1. Na₄AgCl₅ (I4/m, No. 87), temperature: 250: Boltzmann equation in PET-MAD, on a structure that the potential relaxed and DFT didn't proportion of lattice thermal conductivity due to interband phonon tunnelling at 250 K (Boltzmann transport, machine-learned interatomic potential) 22 %, proportion of heat-carrying phonon scattering due to 4-phonon interactions at 250 K (Peierls-Boltzmann equation, machine-learning force field) 16 %, phonon mean free path at which the normalized cumulative κL reaches 0.5 (BTE with an MLFF, T = 250 K) 6.4 nm